Simulation summary

formula & space group & theory & formation energy from the elements [eV atom⁻¹] \\
\hline
Fe3Al2B2 & Cmmm & r²SCAN & -0.27 \\
tetragonal LiCdAlP$_{2}$ & P-4m2 & r²SCAN & -0.54 \\
cubic Rb$_{2}$CuFeF$_{6}$ & Fm-3m & r2SCAN+U & -2.56 \\
rhombohedral Ti$_{2}$Mo$_{2}$Tc & R-3m & r²SCAN & -0.33 \\
KIr8Ga6Bi2 & P4/mmm & r²SCAN & -0.35 \\
tetragonal Li$_{4}$OBrCl & P4/nmm & r²SCAN & -1.93 \\
trigonal V$_{2}$W & P-3m1 & r²SCAN & -0.06 \\
ZnSiN2 & I-42d & r2SCAN+rVV10 & -1.01 \\